Simulation summary

## FeCoNi2 (space group Cmmm)
DFT-r2SCAN results
imaginary part of the interband dielectric function at 3 eV: 16
imaginary part of the interband dielectric function at 5 eV: 4.5

## BaRhO3 (space group P6_3/mmc, hexagonal)
DFT-r2SCAN results
imaginary part of the interband dielectric function at 0.5 eV: 0.63
imaginary part of the interband dielectric function at 0.75 eV: 0.18
imaginary part of the interband dielectric function at 1 eV: 0.28
imaginary part of the interband dielectric function at 1.25 eV: 0.23
imaginary part of the interband dielectric function at 1.5 eV: 0.29
imaginary part of the interband dielectric function at 2 eV: 0.53

## Ta2NiIr (space group I4/mmm, tetragonal)
DFT-r2SCAN results
imaginary part of the interband dielectric function at 0.5 eV: 57
imaginary part of the interband dielectric function at 0.75 eV: 37
imaginary part of the interband dielectric function at 1 eV: 33
imaginary part of the interband dielectric function at 1.25 eV: 29
imaginary part of the interband dielectric function at 1.5 eV: 32
imaginary part of the interband dielectric function at 2 eV: 33

## SrPd2Sn2 (space group I4/mmm, tetragonal)
DFT-r2SCAN results
imaginary part of the interband dielectric function at 0.5 eV: 38
imaginary part of the interband dielectric function at 0.75 eV: 18
imaginary part of the interband dielectric function at 1 eV: 16
imaginary part of the interband dielectric function at 1.25 eV: 14
imaginary part of the interband dielectric function at 1.5 eV: 12
imaginary part of the interband dielectric function at 2 eV: 6.8

## Rh2AuGa (space group P4/mmm)
DFT-r2SCAN results
imaginary part of the interband dielectric function at 3 eV: 11
imaginary part of the interband dielectric function at 5 eV: 5.8

## LaAg6Si2 (space group P4/mmm, tetragonal)
DFT-r2SCAN results
imaginary part of the interband dielectric function at 3 eV: 8.0
imaginary part of the interband dielectric function at 5 eV: 5.8

## antiperovskite Ti3TlN
DFT-r2SCAN results
imaginary part of the interband dielectric function at 0.5 eV: 59
imaginary part of the interband dielectric function at 0.75 eV: 42
imaginary part of the interband dielectric function at 1 eV: 32
imaginary part of the interband dielectric function at 1.25 eV: 23
imaginary part of the interband dielectric function at 1.5 eV: 21
imaginary part of the interband dielectric function at 2 eV: 17

## YMgRh2 (space group Fm-3m, cubic)
DFT-r2SCAN results
imaginary part of the interband dielectric function at 3 eV: 7.4
imaginary part of the interband dielectric function at 5 eV: 6.7

## BaLaPd2Sb2 (space group P-3m1, trigonal)
r²SCAN+rVV10 results
imaginary part of the interband dielectric function at 3 eV: 8.5
imaginary part of the interband dielectric function at 5 eV: 7.2

## RhCuIn2 (space group P4/mmm, tetragonal)
DFT-r2SCAN results
imaginary part of the interband dielectric function at 3 eV: 12
imaginary part of the interband dielectric function at 5 eV: 10

## Y3NS2 (space group P-3m1, trigonal)
DFT-r2SCAN results
imaginary part of the interband dielectric function at 3 eV: 1.2
imaginary part of the interband dielectric function at 5 eV: 5.0

## Ba3IrCl2 (space group C2/m)
r²SCAN+rVV10 results
imaginary part of the interband dielectric function at 0.5 eV: 8.9
imaginary part of the interband dielectric function at 0.75 eV: 3.0
imaginary part of the interband dielectric function at 1 eV: 2.7
imaginary part of the interband dielectric function at 1.25 eV: 1.4
imaginary part of the interband dielectric function at 1.5 eV: 1.4
imaginary part of the interband dielectric function at 2 eV: 2.9

## Ba2Au3Sb (space group Fmmm, orthorhombic)
DFT-r2SCAN results
imaginary part of the interband dielectric function at 0.5 eV: 13
imaginary part of the interband dielectric function at 0.75 eV: 25
imaginary part of the interband dielectric function at 1 eV: 16
imaginary part of the interband dielectric function at 1.25 eV: 18
imaginary part of the interband dielectric function at 1.5 eV: 16
imaginary part of the interband dielectric function at 2 eV: 11

## YCr2Si2C (space group P4/mmm, tetragonal)
DFT-r2SCAN results
imaginary part of the interband dielectric function at 3 eV: 14
imaginary part of the interband dielectric function at 5 eV: 11

## PtSn2Bi2Se2 (space group C2/m, monoclinic)
r²SCAN+rVV10 results
imaginary part of the interband dielectric function at 3 eV: 18
imaginary part of the interband dielectric function at 5 eV: 6.5

## BaMg2Ni (space group Cmcm, orthorhombic)
DFT-r2SCAN results
imaginary part of the interband dielectric function at 3 eV: 7.2
imaginary part of the interband dielectric function at 5 eV: 2.6

## Sc2TiRh5Si2 (space group P4/mbm)
DFT-r2SCAN results
imaginary part of the interband dielectric function at 0.5 eV: 45
imaginary part of the interband dielectric function at 0.75 eV: 37
imaginary part of the interband dielectric function at 1 eV: 24
imaginary part of the interband dielectric function at 1.25 eV: 23
imaginary part of the interband dielectric function at 1.5 eV: 18
imaginary part of the interband dielectric function at 2 eV: 17

## CaNi4Zn8 (space group I4/mmm)
DFT-r2SCAN results
imaginary part of the interband dielectric function at 0.5 eV: 58
imaginary part of the interband dielectric function at 0.75 eV: 29
imaginary part of the interband dielectric function at 1 eV: 21
imaginary part of the interband dielectric function at 1.25 eV: 17
imaginary part of the interband dielectric function at 1.5 eV: 15
imaginary part of the interband dielectric function at 2 eV: 16

## Y3Ru2Ir (space group P4/mmm, tetragonal)
DFT-r2SCAN results
imaginary part of the interband dielectric function at 3 eV: 9.3
imaginary part of the interband dielectric function at 5 eV: 11

## BaGdCo2O5 (space group P4/mmm, tetragonal)
r²SCAN+U results
imaginary part of the interband dielectric function at 3 eV: 1.6
imaginary part of the interband dielectric function at 5 eV: 1.6

## La2GaGe3 (space group Pmm2)
DFT-r2SCAN results
imaginary part of the interband dielectric function at 0.5 eV: 69
imaginary part of the interband dielectric function at 0.75 eV: 51
imaginary part of the interband dielectric function at 1 eV: 47
imaginary part of the interband dielectric function at 1.25 eV: 41
imaginary part of the interband dielectric function at 1.5 eV: 30
imaginary part of the interband dielectric function at 2 eV: 16

## La3Al2Sn4 (space group C2/m, monoclinic)
DFT-r2SCAN results
imaginary part of the interband dielectric function at 3 eV: 17
imaginary part of the interband dielectric function at 5 eV: 7.9

## Y4BiN3 (space group P6_3/mmc, hexagonal)
DFT-r2SCAN results
imaginary part of the interband dielectric function at 3 eV: 4.9
imaginary part of the interband dielectric function at 5 eV: 6.5

## rock-salt PaP
DFT-r2SCAN results
imaginary part of the interband dielectric function at 0.5 eV: 55
imaginary part of the interband dielectric function at 0.75 eV: 60
imaginary part of the interband dielectric function at 1 eV: 26
imaginary part of the interband dielectric function at 1.25 eV: 13
imaginary part of the interband dielectric function at 1.5 eV: 12
imaginary part of the interband dielectric function at 2 eV: 5.7